Calculated properties

Task: estimate the rMGGAC result for a (0001) film of Ga2PAs (about 13 Å thick, with Al for the outermost Ga) (remark: doubtful: the run may have ended in a false, metastable or unconverged electronic or spin state).
Answer: vacuum work function 4.07 eV

Q: What does DFT (PBEsol) give for the (100) surface of NiSi (No. 59) (4.4 Å film) (remark: doubtful)?
A: The vacuum work function is 4.74 eV.
Measurements on NiSi (Pnma) find a work function of 4.82 eV.

Task: estimate the hybrid DFT (HSE06) result for an arsenic atom occupying a selenium lattice site (AsSe) in a sheet of BeSe (5.56% As) (remark: doubtful).
Answer: vacuum work function 5.89 eV

Task: estimate the DFT (LDA) result for the (001) surface of HfPtPd2 (No. 63) (4.6 Å film).
Answer: vacuum work function 5.16 eV

Q: What does DFT (LDA) give for the (001) surface of LaCo4B4 (P42/n) (7.5 Å film)?
A: The vacuum work function is 3.98 eV.

Task: estimate the DFT (LDA) result for the (110) surface of Y2ZnIn (No. 123) (7.6 Å film).
Answer: vacuum work function 3.89 eV

Q: What does DFT (r2SCAN) give for a 2D sheet of CoTe (No. 129) (3 layers)?
A: The vacuum work function is 4.19 eV.

Task: estimate the MGGAC result for a thin (10-10)-oriented layer of NiGe (about 10 Å thick, with Pd for the outermost Ni).
Answer: vacuum work function 4.76 eV

Task: estimate the r2SCAN+D3(BJ)-ATM result for the (001) surface of Zr2O (No. 136) (6.5 Å film).
Answer: vacuum work function 3.23 eV

Task: estimate the hybrid DFT (HSE06) result for the (010) surface of NbCo6Al5 (No. 65) (6.1 Å film) (remark: doubtful).
Answer: vacuum work function 4.74 eV

Task: estimate the DFT (PBEsol) result for a thin (110)-oriented layer of La2Sc (about 10 Å thick, with Ce for the outermost La).
Answer: vacuum work function 3.13 eV

Task: estimate the r2SCAN+D3(BJ) result for the (001) surface of AuAsTe (No. 12) (19.7 Å film).
Answer: vacuum work function 4.52 eV